DFT results

formula & space group & system & functional & remark & result \\
\hline
the gas-phase dissociative ionization e⁻ + Ni(O)H → NiH + O⁺ + 2 e⁻ & - & - & ωB97M-V//ωB97X-D3(BJ) & not checked against measurements; a ground state's spin is unsure & 0 K thermochemical threshold energy 16.64 eV \\
InP & - & Mo$_{\mathrm{In}}$, 1 × 10^20 defects per cm^3, each with charge +1 and 2 unpaired electrons, no phonon scattering by free carriers & r2SCAN + T-matrix and Boltzmann transport & this method missed its lab check on dopants that give free carriers; leaves out scattering by the defect's spin or reorientation & lattice thermal conductivity at 300 K with defect scattering from the mass difference only 58.3 W m-1 K-1 \\
gas-phase dissociative electron attachment e⁻ + HfCl3(OEt) → HfCl3 + OEt⁻ & - & - & r2SCAN-D4//ωB97X-D3(BJ) & not checked against measurements & 0 K thermochemical threshold energy 3.69 eV \\
tetragonal Al$_2$Cu & No. 140 & F_i-O_i defect pair, θ-phase supercell with 96 sites, d(F–O) = 2.94 Å, no host neighbors in common, F–Al CN = 2, O–Al CN = 4 & RPBE on rescaled r2SCAN geometries & not checked against measurements & pair binding energy (positive when binding is favorable) 0.275 eV \\
gaseous Si(allyl)(OMe)3 & - & name: (allyl)trimethoxysilane & ωB97X-D3(BJ) & - & smallest O-Si-allyl angle 94 degrees; largest O-Si-allyl angle 132 degrees \\
N occupying the oxygen site in amorphous 1:3:2 In-Ga-Zn oxide & - & where the host O had one 1.89 Å bond to Ga and three bonds to Zn of 1.99, 1.99 and 2.00 Å & HSE06 (relaxed in HSE06) & a learned potential made the glass; not checked against measurements, and a related check on crystals missed; one site in one model & U_eff -0.57 eV \\
reaction 1/2 [RhCl3]2(g) + 3/2 H2(g) → Rh(s) + 3 HCl(g) & - & - & CCSD(T) with measured sublimation enthalpies & - & enthalpy change of the reaction at 298 K -2.50 eV \\
isolated slab with 5 metal-atom layers built from bulk P21/c Hf$_{0.5}$Zr$_{0.5}$O$_2$ in the (-111) orientation & - & alternating Hf and Zr planes, 2 O per surface per 44 Å² cell replaced by 2 F each & r2SCAN+rVV10 & not checked against measurements & mean bond length in cation plane 1 from the higher-E$_{vac}$ surface 2.087 Å; mean bond length in cation plane 2 from the higher-E$_{vac}$ surface 2.130 Å; mean bond length in cation plane 3 from the higher-E$_{vac}$ surface 2.133 Å; mean bond length in cation plane 4 from the higher-E$_{vac}$ surface 2.135 Å; mean bond length in cation plane 5 from the higher-E$_{vac}$ surface 2.119 Å \\
reaction Ni(Me-amd)2* → Ni(CH3NC(CH3)NCH2)(Me-amd)* + H* on Ni-terminated δ-Ni2Si(100) (axes b < a < c) & - & Me-amd: N,N'-dimethylacetamidinate & rev-vdW-DF2 & this method puts whole depositions too far uphill & Δ$_r$E for separately adsorbed species 0.15 eV \\
amorphous indium zinc oxide with an atomic In:Zn ratio of 5:1 & - & In atom (bonded to 6 O at 2.09 to 2.41 Å), no defects, quench #1 & r2SCAN with semicore states & such values missed their lab check, which had only other elements; a learned potential made the glass; the sign means little, as η is near 1 & C_Q(¹¹⁵In) -208 MHz \\
chlorinated monoclinic HfO2(-111), with 9.2 Cl per nm² & - & reaction Hf* + 4 Cl* + 2 PEt3(g) → Hf vacancy + HfCl4(PEt3)2(g) at a top Hf atom (originally bonded to 4 O and 3 Cl), 1.31 nm² cell & HSE06-D3(BJ)//r2SCAN+rVV10 & not checked against measurements; includes the strain of a crowded layer; may include a rearrangement of the surface & overall reaction energy per removed atom -0.37 eV \\
W-segregated Mo(110)/3C-SiC(111) coincidence interface, Si-terminated & - & interfacial solute density of one atom per 0.84 nm², 6:5 surface cells in coincidence at 19.5°, SiC side strained by 2.3% and 0.2% & DFT-r2SCAN & not checked against measurements; an idealized interface, with no sites tried inside the SiC & E$_{seg}$^FS, solute from a bulk substitutional site in Mo to the Mo fracture surface (negative = binding) -0.01 eV \\
ZrB2 & P6/mmm & AlB2-type structure, in shear on (11-20) along [0001], other stresses relaxed & DFT-PBEsol & - & shear component of the Cauchy stress at an imposed shear strain of 21% 45.8 GPa \\
gaseous SnMe3(NCO)⁻ & - & doublet, anion of: (isocyanato)trimethyltin & ωB97X-D3(BJ) & - & ZPE 3.213 eV \\
gaseous SnCl2 & - & name: tin dichloride & binary-encounter-Bethe (BEB) theory on Hartree-Fock orbitals with an ωB97M-V threshold & - & maximum total ionisation cross section by electron impact 10.3 Å² \\
reduced-density amorphous InGaZnO$_4$ (ρ = 5.24 g cm⁻³) & - & Ga atom (bonded to 5 O; 3.73 Å from the defect) at interstitial H (charge +1; as a hydroxyl; nearest metals Ga at 2.4 Å, Ga at 2.5 Å, Ga at 2.5 Å, Ga at 2.6 Å and Zn at 2.8 Å) & HSE06 on r2SCAN geometries & such values missed their lab check; a learned potential made the glass & ⁷¹Ga quadrupole coupling C_Q (eQV_zz/h) -21.8 MHz \\
solid Zn(C9H16NO2)2 (C9H16NO2 has SMILES COCCCN=C(C)C=C(C)[O-]) & - & molecular solid, P2/c, 2 f.u. per primitive cell & rev-vdW-DF2 & this method missed its lab check on differences between like compounds; probably too high, as the crystal has no thermal expansion or disorder; a very soft mode may overstate the entropy and pressure & sublimation entropy ΔS$_{sub}$ at 298 K and 1 bar 324 J/(mol K) \\
Er-doped layered hexagonal AlN (33.3% of cation sites, layers held flat) & - & zero stress, one Al$_{32}$Er$_{16}$N$_{48}$ special quasirandom structure (SQS) & HSE06 on r2SCAN+rVV10 geometries & not checked against measurements; 4f levels left out & valence band offset relative to the wurtzite phase (anion-aligned) 1.07 eV; CBM offset from the wurtzite phase with alignment at the anions -0.42 eV \\
α-cristobalite SiO$_2$ (101) with silanol number α$_{OH}$ = 4.9 nm⁻² (single silanols) & - & surface O atom (bonded to Si, and to Si of the adsorbate; 0.1 Å above the adsorbate-free surface's top heavy atom) beside the adsorbed product of the step O-SiH2(NEt2)* + H → O-SiH2* + HNEt2 (earlier: SiH2(NEt2)2 binds at O-H and loses NEt2 as HNEt2), surface coverage 0.61 nm⁻² & r2SCAN ΔSCF on r2SCAN+rVV10 geometries & its lab check passed, but had no case like this; the product may have lower forms & O 1s core-electron binding energy (CEBE) from the adsorbate-free substrate's vacuum level on a scale anchored to one measured line 538.07 eV; O 1s CLS relative to the substrate component 0.10 eV; O 1s XPS shift due to initial-state effects, measured from the substrate's own peak 0.14 eV; O 1s XPS shift due to final-state effects, measured from the substrate's own peak -0.04 eV \\
Ru(0001) slab with H adatoms in threefold fcc sites at full monolayer coverage & - & C atom (bonded to 3 H and C; one of 2 alike) of intact adsorbed 3-hexyne, surface coverage 0.99 nm⁻² & RPBE ΔSCF on r2SCAN+rVV10 geometries & not checked against measurements; at best metastable, as a reacted form is lower; a bond of the surface opens & core-level C 1s binding-energy shift (relative to C bonded to 3 H and C in gaseous hexyne, after adding the adsorbate-free surface's work function) -1.06 eV \\
sapphire (Al$_2$O$_3$) & - & P$_{\mathrm{Al}}$, charge -3, spin 1/2, about C1 symmetry, nucleus: O with 3 Al at 1.77 to 1.83 Å, 2.38 Å from the atom with the most spin & DFT-HSE06 & this charge is never the stable one & smallest-magnitude principal value of the ¹⁷O hyperfine tensor -66.1 MHz; ¹⁷O principal hyperfine coupling constant (middle by magnitude) -66.2 MHz; ¹⁷O HFC principal value A$_{ii}$ (greatest in magnitude) -104 MHz; core-polarisation term of the isotropic ¹⁷O HFCC 9.37 MHz \\
ferroelectric TaLiO$_3$ & No. 161 & Mg$_{\mathrm{i}}$ & DFT-r2SCAN & a lower state may be missing & number of unpaired electrons in the +1 charge state 1 \\
hexagonal La2O3 & P-3m1 & Sr on La's site, in its lowest form at each charge & DFT-r2SCAN & not checked against measurements & ΔV$_{rel}$ (q = -1, E$_F$ = E$_V$) 1.5 Å^3; V$_{rel}$ (q = -1, E$_F$ = CBM) 1.2 Å^3; strain derivative of the defect formation energy, dE_f/dε, for biaxial tension in the (001) plane, q = -1, E$_F$ at the VBM -62 meV/%; formation energy change per unit tensile strain under [100] uniaxial stress, q = -1, E$_F$ at the valence band maximum -12 meV/% \\
gaseous Bi(OMe) & - & name: methoxobismuth & r2SCAN-D4//ωB97X-D3(BJ) & the singlet is spin-contaminated, so the true gap is probably about twice this & ΔE$_{elec}$(singlet − triplet) 0.28 eV \\
defect complex of an oxygen vacancy and an added nitrogen atom near the a-HfO$_2$/a-In$_2$O$_3$ heterointerface & - & 0.0 Å into the a-HfO$_2$ from interface 1 & DFT-r2SCAN & one site in one model; a lower structure may be missing; includes a wider rearrangement of the stack; not checked against measurements & E$_b$(N) at constant q = +2 (vs. free N atom, E$_b$ > 0 means bound) 2.22 eV; binding energy E$_b$ referenced to an isolated N atom, positive for a bound state, for the Fermi level at the valence band maximum of amorphous In$_2$O$_3$ 4.03 eV; binding energy E$_b$ referenced to an isolated N atom, positive for a bound state, for the Fermi level at the middle of the amorphous In$_2$O$_3$ band gap 2.90 eV \\
diffusion of the Mo vacancy along the (211) twin boundary in C11b MoSi2 & - & - & DFT-PBEsol & not checked against measurements & energy barrier to migration along [1-20] 3.17 eV; energy barrier to migration along [21-5] 3.17 eV; migration barrier along the easiest direction, referenced to bulk -2.45 eV; migration barrier in the easiest direction minus the bulk's, plus the segregation energy -3.03 eV \\
gas-phase reaction Hf(NEt2)(OMe)3 → Hf(OMe)3 + NEt2 & - & - & a collision-limit estimate on ωB97M(2)//PBE0-D3(BJ) & not checked against measurements & log10 of an upper bound on the high-pressure rate constant in s⁻¹ at 200 °C -20.4; log10 of an upper bound on the high-pressure rate constant in s⁻¹ at 300 °C -13.1; log10 of an upper bound on the high-pressure rate constant in s⁻¹ at 400 °C -7.9 \\
product complex (PC) for the ligand exchange RuF5(g) + SiH2Cl2(g) → RuHF4(g) + SiHCl2F(g) & - & quartet & PBE0-D3(BJ)//ωB97X-D3(BJ) & not checked against measurements & enthalpy at 298 K with respect to the infinitely separated reactants -239.2 kJ/mol \\
free pair of neutral chromium and silver atoms & - & lowest unrestricted SCF solution located & scalar-relativistic r2SCAN & - & net unpaired electron count at an internuclear distance of 1.3 Å 5; net unpaired electron count at an internuclear distance of 1.4 Å 5; net unpaired electron count at an internuclear distance of 1.5 Å 5; net unpaired electron count at an internuclear distance of 1.6 Å 5; net unpaired electron count at an internuclear distance of 1.8 Å 5; net unpaired electron count at an internuclear distance of 2 Å 5 \\
free pair of neutral copper and ruthenium atoms & - & lowest unrestricted SCF solution located & scalar-relativistic r2SCAN & - & expectation value of S² at a separation of 0.7 Å 0.76; expectation value of S² at a separation of 0.8 Å 0.76; expectation value of S² at a separation of 0.9 Å 0.77; expectation value of S² at a separation of 1 Å 0.78; expectation value of S² at a separation of 1.1 Å 0.77; expectation value of S² at a separation of 1.2 Å 0.76 \\
Ni3Si & Pm-3m & slip by 1/2[110] on (001), between atomic planes 1.73 Å apart & RPBE on r2SCAN geometries & not checked against measurements & unstable SFE with out-of-plane relaxation only 1372 mJ/m²; generalised stacking fault energy at complete slip, with relaxation restricted to the normal direction 548 mJ/m² \\
wurtzite AlN with Zn on 8.33% of the cation sites and Hf on 8.33% of the cation sites & - & (0001) film at +3% biaxial strain, one quasi-random Al40Zn4Hf4N48 cell, single domain & r2SCAN+rVV10 & this method missed its lab check & effective piezoelectric coefficient d$_{33}$,f of a clamped film along the film normal 10.58 pm/V \\